Calculated properties

Mg6Te5Se in C2/m by HSE06 -> average nearest-neighbor distance at the 6-coordinate Te site 2.952 Å
PbSn2ZnTe4 in P2/m by r²SCAN -> average nearest-neighbor distance at the 6-coordinate Te site 3.135 Å
Hg2Tl4SeTe in P2/m, monoclinic by PBEsol -> average nearest-neighbor distance at the 6-coordinate Te site 3.205 Å
BaGd2Te3 (barium gadolinium telluride) in C2/m, monoclinic by PBEsol -> average nearest-neighbor distance at the 6-coordinate Te site 3.198 Å
Sr3TeS6 in C2/m, monoclinic by HSE06 -> average nearest-neighbor distance at the 6-coordinate Te site 2.451 Å